{"compound": "Zr2VRu3Si3", "space_group": "Amm2", "system": "+5.4% shear strain between [100] and [010]", "method": "GGA-PBE", "density of states within about 0.2 eV of the Fermi level [states/eV per atom]": 0.622, "spin polarisation near the Fermi level [%]": 21.80, "energy relative to the unstrained cell [meV/atom]": 16.89, "shear stress [GPa]": 6.545}
{"compound": "Ga3GdO6", "space_group": "Cm", "method": "GGA-PBE", "calculated band gap [eV]": 1.9}
{"compound": "In3Ga2AlN6", "space_group": "P3m1", "system": "+3% uniaxial strain along [11-20], other dimensions held", "method": "GGA-PBEsol", "mean distance to the nearest neighbour [Å]": 2.017, "shortest distance from Ga to its first shell of neighbours [Å]": 1.940, "longest distance from Ga to its first shell of neighbours [Å]": 2.054}
{"compound": "NiAs-type PtSn", "space_group": "P63/mmc", "method": "MACE-MPA-0 (machine-learned potential)", "remark": "without LO-TO splitting", "top optical phonon [cm⁻¹]": 162}
{"compound": "N8Nb7Zr", "space_group": "P2/m", "method": "GGA-PBEsol", "volume [Å³ per atom]": 11}
{"compound": "cubic CsF3Pb", "space_group": "Pm-3m", "method": "PBE+SOC", "energy of formation [eV per atom]": -2.7}
{"compound": "CdHgSeTe", "space_group": "R3m", "system": "uniaxial strain ∥ [0001]: -0.5%", "method": "DFT-LDA", "energy relative to the unstrained cell [meV/atom]": 0.140, "uniaxial stress, positive in tension [GPa]": -0.290}
{"compound": "CdHgTe2", "space_group": "P-4m2", "system": "(100) biaxial strain, ε = +1%", "method": "Stillinger-Weber (force field)", "remark": "without LO-TO splitting", "top optical phonon [cm⁻¹]": 192}
{"compound": "Ca2O6SnTi", "space_group": "Pmm2", "method": "GGA-PBEsol", "remark": "doubtful", "mean electron mass [electron masses]": 1.68}
{"compound": "1T-Se2Sn", "space_group": "P-3m1", "method": "LDA (VWN)", "calculated smallest direct gap [eV]": 0.596, "expt.": "smallest direct gap = 1.97 eV (CdI2 type, single crystal, 77 K, allowed direct transitions, optical absorption edge)"}
{"compound": "NbSi2", "space_group": "Cmcm", "system": "lattice fixed to that of ZrSi2", "method": "r²SCAN", "mean distance to the nearest neighbour [Å]": 2.603, "mean distance from the Nb site to its 10 nearest neighbours [Å]": 2.815}
{"compound": "NaNiO2", "space_group": "P-1", "system": "on the lattice of NaMnO2", "method": "r2SCANh", "net moment [μB per atom]": 0.0}